Computed values

Task: estimate the HSE06 on r2SCAN geometries result for an In atom (bonded to 5 O; 3.73 Å from the defect) at an O vacancy (charge +2; the missing O was bonded to 3 In and 1 Zn; nearest metals Zn at 2.0 Å, In at 2.4 Å, In at 2.5 Å, In at 2.6 Å and In at 3.3 Å) in indium zinc oxide (amorphous, 2 In per 1 Zn) (remark: such values missed their lab check, which had only other elements; a learned potential made the glass).
Answer: ¹¹⁵In C_Q -263 MHz

Task: estimate the DFT-r2SCAN result for an In atom (bonded to 5 O; to 6 O without the defect; 2.97 Å from the defect) at an O vacancy holding one H (charge -1; as H on metal; the missing O was bonded to 1 In, 2 Ga and 1 Zn; nearest metals Ga at 1.6 Å, Ga at 1.8 Å, Zn at 2.5 Å, In at 2.8 Å and Ga at 3.3 Å) in amorphous indium gallium zinc oxide with an atomic ratio of In:Ga:Zn = 2:3:1 (remark: such values missed their lab check, which had only other elements; a learned potential made the glass; metals trap two of the electrons, and in HSE06 such forms are almost never as stable as charge +1).
Answer: ¹¹⁵In C_Q 186 MHz and EFG asymmetry parameter η 0.67

Q: What does HSE06 on r2SCAN geometries give for an In atom (bonded to 6 O at 2.09 to 2.34 Å) in indium gallium oxide (amorphous, 2 In per 1 Ga) (no defects, quench #7) (remark: such values missed their lab check, which had only other elements; a learned potential made the glass)?
A: The ¹¹⁵In C_Q is -210 MHz.

Q: What does DFT-r2SCAN give for an In atom (bonded to 5 O; 3.80 Å from the defect) at an O vacancy holding two H (charge 0; as two H on metals; the missing O was bonded to 2 Ga and 1 Zn; nearest metals Zn at 1.7 Å, Ga at 1.9 Å, Ga at 2.1 Å, Ga at 3.1 Å and Zn at 3.3 Å) in amorphous indium gallium zinc oxide with an atomic ratio of In:Ga:Zn = 1:2:1 (remark: such values missed their lab check, which had only other elements; a learned potential made the glass)?
A: The ¹¹⁵In C_Q is 115 MHz and the EFG asymmetry parameter η is 0.62.